crystal, system, method, remark, ¹⁷O quadrupolar coupling constant C_Q [MHz]
amorphous InGaZnO4 of low density (5.24 g/cm³), "O atom (bonded to 2 In, 1 Ga and 1 Zn; 2.99 Å from the defect) at an O vacancy holding two H (charge 0; as two H on metals; the missing O was bonded to 2 In and 2 Zn; nearest metals In at 1.9 Å, In at 2.2 Å, Zn at 2.3 Å, Zn at 2.3 Å and Ga at 3.4 Å)", LAK on r2SCAN geometries, such values missed their lab check; a learned potential made the glass, -2.57